Calculated properties

[AM05] ScTaFe3Pt3 (P-4m2), +1% biaxial strain in the (001) plane: total magnetic moment per atom = 0.71 μB per atom
[PBE+U] Bi2RuScO6 (P4/mmm, no. 123), at 8 GPa: total magnetic moment per atom = 0.12 μB per atom
[PBE] CuMnP (P4/nmm, no. 129), uniaxial strain ∥ [100]: +2.4%, transverse dimensions constant: total magnetic moment per atom = 0.00 μB per atom
[PBE+U] Ca3LaVO6 (C2/c): total magnetic moment per atom = 0.18 μB per atom
[PBE] Ni4FeRu3 (R-3m, no. 166), at 7.5 GPa: total magnetic moment per atom = 0.50 μB per atom
[PBE] CrMn2Si6 (C222, no. 21): total magnetic moment per atom = 0.22 μB per atom
[PBE] FePt (R-3m, no. 166): total magnetic moment per atom = 1.59 μB per atom; vs experiment: FePt (L1_0, P4/mmm): saturation moment per atom = 1.7 μB (approximate value, magnetometry)
[PBEsol] Fe6PtNi (P4/mmm, no. 123), uniaxial strain ∥ [100]: -1.5%, transverse dimensions constant: total magnetic moment per atom = 2.10 μB per atom